First-principles data

PBEsol gives a single Mo adatom on Cu(100) under 1.5% of biaxial tension (remark: the same calculation in r2SCAN+rVV10 missed its lab check on metal adatoms) an adsorption energy from the free atom (negative if bound) of -3.201 eV.
RPBE gives a single Cu adatom on Ta(1 ML, pseudomorphic)/W(110) (remark: the same calculation in r2SCAN+rVV10 missed its lab check on metal adatoms; the added element's arrangement is assumed) an adsorption energy from the free atom (negative if bound) of -3.170 eV.
r2SCAN+rVV10 gives an isolated Ag adatom on H-covered Ru(0001) (1 ML H, fcc sites) (remark: this method missed its lab check on metal adatoms) an adsorption energy from the free atom (negative if bound) of -1.999 eV.
PBEsol gives an isolated Cu adatom on Mo(110) whose top layer contains Ru at a fraction of 1/4 (remark: the same calculation in r2SCAN+rVV10 missed its lab check on metal adatoms; the added element's arrangement is assumed) an adsorption energy from the free atom (negative if bound) of -3.787 eV.